Simulation summary

YTaO4 (space group Cmc21), +1.5% uniaxial strain along [001]; SCAN; theoretical Eg 4.00 eV [expt.: unstrained YTaO4 (phase not stated): optical gap 5.2 eV (luminescence excitation spectrum)]
GeSb4S7 (space group P-3m1), +1.5% biaxial strain in the (0001) plane; rev-vdW-DF2; theoretical Eg 0.26 eV
Zn3HgS3Se (space group Amm2); HSE12s; theoretical Eg 2.21 eV
Au2Pb5 (space group R-3m), at 1.5 GPa; DFT (LDA); theoretical Eg 0.00 eV
Te₇O₆F₃₀ (space group R3̄, rhombohedral); hybrid DFT (HSE06); theoretical Eg 4.78 eV
Nb11Mo (space group Immm); hybrid DFT (HSE06); theoretical Eg 0.00 eV
CrFe₅Tl₂ (space group I4/mmm, tetragonal); DFT (LDA); theoretical Eg 0.00 eV
CsCuSe (space group P6₃/mmc, hexagonal); hybrid DFT (HSE06); theoretical Eg 1.40 eV
Bi₄Zr₃O₁₂ (space group I4/mmm, tetragonal); HSE06+D3(BJ); theoretical Eg 2.20 eV
N₂O (space group Pnma, orthorhombic), under 4 GPa; GLLB-SC; theoretical Eg 8.50 eV
M-type LuTaO₄ (space group C2/c, monoclinic), (001) in-plane biaxial strain of -0.5%; SCAN; theoretical Eg 4.48 eV
FeCo₃Pt (space group P2₁/m, monoclinic); hybrid DFT (HSE06); theoretical Eg 0.00 eV